DFT results

When monoclinic Sn2Cu5Ag in No. 6 (ε_biax = +1% in the (001) plane) is calculated with MS2, the calculated VBM–CBM gap is 0.00 eV.
We ran DFT (PBEsol) on Ru3Sb4 in C2/m (+0.75% uniaxial strain along [010]) and found that its calculated VBM–CBM gap is 0.00 eV.